Computed values

* otherwise adsorbate-free GaN(10-10) surface, reaction NH3(g) + H* → NH2* + H2(g) (exchange with a surface group; the molecule's H atom bonds to the surface group's H atom, and the rest of the molecule stays on the surface) at a surface Ga atom, 1.32 nm² slab cell: RPBE//r²SCAN+rVV10 (remark: not checked against measurements) adsorption energy before reaction (negative if bound) -1.08 eV, reaction energy (from the separated reactants to the separated products) 0.00 eV, reaction energy (from the separated reactants to the adsorbed products, before desorption) 0.05 eV, desorption energy of the gaseous product -0.05 eV
* (2×1) Si(100) with one hydrogen atom chemisorbed on each atom of the surface dimers, etch step (*Si)2(*SiH)SiH + HCl(g) → (*Si)2SiHCl + *SiH2 (HCl breaking the Si-Si dimer bond; biaxially strained by -2%), periodic slab with a lateral area of 1.14 nm²: RPBE//r²SCAN+rVV10 (remark: not checked against measurements) adsorption energy before reaction (negative if bound) 0.07 eV, reaction energy (from the separated reactants to the product) -0.35 eV
* Si0.5Ge0.5(100)-(2×1) surface, each dimer atom capped by one H, etch step (*Si)2(*SiH)GeH + Cl2(g) → (*Si)2GeHCl + *SiHCl (Cl2 breaking the Ge-Si dimer bond), initial Ge site coordination: 1 H at 1.54 Å + 3 Si at 2.40/2.41/2.44 Å, A_cell = 1.22 nm²: HSE06-D3(BJ)//r²SCAN+rVV10 with a ωB97M-V cluster correction (remark: not checked against measurements; one random arrangement of the alloy) adsorption energy before reaction (negative if bound) -0.18 eV, reaction energy (from the separated reactants to the product) -3.28 eV
* a-SiO2 surface, F surface density 4.1 nm⁻², ligand transfer F* + HCl → Cl* + HF, which hands Cl to a top Si atom (originally bonded to 3 O and 1 F), lateral cell area of 1.45 nm²: r²SCAN+rVV10 (remark: not checked against measurements; one patch of a glass that a learned potential made) adsorption energy before reaction (negative if bound) -0.29 eV, reaction energy (from the separated reactants to the separated products) 0.57 eV, reaction energy (from the separated reactants to the adsorbed products, before desorption) 0.24 eV, desorption energy of the gaseous product 0.34 eV
* bare anatase TiO2(101) surface, ligand transfer O* + Hhfac → O-H* + hfac*, which hands hfac to a top Ti atom (originally bonded to 5 O), lateral cell area of 1.55 nm²: r²SCAN+rVV10 (remark: not checked against measurements) adsorption energy before reaction (negative if bound) -1.12 eV, reaction energy (from the separated reactants to the product) -1.26 eV, reaction energy (from the separated reactants to the product, in the surface's lowest form found) -1.53 eV
* Si(001)-(2×1):H surface, apart from the reacting sites, reaction B2H6(g) → BH3* + BH3(g) (dissociative adsorption; one BH3 stays on the C atom) at the two atoms of one dimer (bare Si and bare C), 2.36 nm² slab cell: rev-vdW-DF2//r²SCAN+rVV10 (remark: not checked against measurements) adsorption energy before reaction (negative if bound) -0.25 eV
* monoclinic HfO2(001) with 7.6 bridging OH nm⁻², etch step *Hf + *OH + HF(g) → *Hf-F + H2O(g) (HF turning OH into H2O), lateral cell area of 1.06 nm²: rev-vdW-DF2//r²SCAN+rVV10 (remark: not checked against measurements) adsorption energy before reaction (negative if bound) -0.68 eV, reaction energy (from the separated reactants to the separated products) -0.20 eV, reaction energy (from the separated reactants to the separated products, at the best site found) -0.43 eV, reaction energy (from the separated reactants to the adsorbed products, before desorption) -0.76 eV
* otherwise H-terminated Ge(110), reaction P(SiH3)3(g) → P(SiH3)2* + SiH3* (dissociative adsorption) at two bonded surface atoms (bare Ge and bare Ge), 1.36 nm² slab cell: r²SCAN+rVV10 (remark: not checked against measurements) adsorption energy before reaction (negative if bound) -0.95 eV, reaction energy (from the separated reactants to the product) -1.56 eV
* (0001)-oriented β-Si3N4 covered by NH2 and NH species at respective areal densities of 6.0 and 6.0 per nm², etch step (*N)2(*NH)SiCl + HF(g) → (*N)2(*NH)SiF + HCl(g) (HF replacing Cl), periodic slab with a lateral area of 1.50 nm²: HSE06-D3(BJ)//r²SCAN+rVV10 with a CCSD(T) cluster correction (remark: not checked against measurements) adsorption energy before reaction (negative if bound) -0.42 eV, reaction energy (from the separated reactants to the separated products) -0.53 eV, reaction energy (from the separated reactants to the adsorbed products, before desorption) -0.89 eV, desorption energy of the gaseous product 0.36 eV
* NH2/OH/NH-terminated a-Si2N2O (1.7, 3.4 and 3.4 groups/nm², respectively), etch step (*NH)2(*O)Si(OH) + H2O(g) → (*NH)(*O)Si(OH)2 + *NH2 (H2O breaking the Si-N back bond), cleavage of the 1.73 Å bond of the Si initially coordinated by O at 1.62 and 1.66 Å and N at 1.70 and 1.73 Å, cell area 1.18 nm²: r²SCAN+rVV10 (remark: not checked against measurements; one patch of a glass that a learned potential made; one site of one small amorphous model; the surface is metastable, as it has a lower form) adsorption energy before reaction (negative if bound) -0.74 eV, reaction energy (from the separated reactants to the product, at the best site found) -1.04 eV
* clean Si0.75Ge0.25(001)-2×1, reaction PH3(g) → PH2* + H* (dissociative adsorption) at the two atoms of one dimer (bare Si and bare Si), 2.41 nm² cell: HSE06-D3(BJ)//r²SCAN+rVV10 (remark: not checked against measurements; one random arrangement of the alloy) adsorption energy before reaction (negative if bound) -1.52 eV, reaction energy (from the separated reactants to the product) -2.36 eV
* clean InP(110) slab, reaction H2S(g) → SH* + H* (dissociative adsorption; SH goes to the In atom and H to the P atom) at two bonded surface atoms (bare In and bare P), periodic cell with a 1.47 nm² cross section: RPBE//r²SCAN+rVV10 (remark: not checked against measurements) adsorption energy before reaction (negative if bound) -0.32 eV, reaction energy (from the separated reactants to the product) -0.60 eV
* hydroxylated (0001) surface of α-Al2O3 with a bridging OH density of 15.3 nm⁻², reaction O-H* + Hf(NEtMe)4 → O-Hf(NEtMe)3* + HNEtMe (first ligand exchange), 1.37 nm² slab cell: rev-vdW-DF2//r²SCAN+rVV10 (remark: not checked against measurements) adsorption energy before reaction (negative if bound) -1.06 eV, reaction energy (from the separated reactants to the separated products, at the best site found) -1.91 eV, reaction energy (from the separated reactants to the adsorbed products, before desorption) -0.64 eV
* clean Ir(111), etch step CCl4(g) → CCl (on 1 Ir) + Cl (on 1 Ir) + 2 Cl (each on 3 Ir) (CCl4 breaking its C-Cl bond), lateral cell area of 1.02 nm²: RPBE//r²SCAN+rVV10 (remark: not checked against measurements) adsorption energy before reaction (negative if bound) 0.93 eV, reaction energy (from the separated reactants to the product) -1.68 eV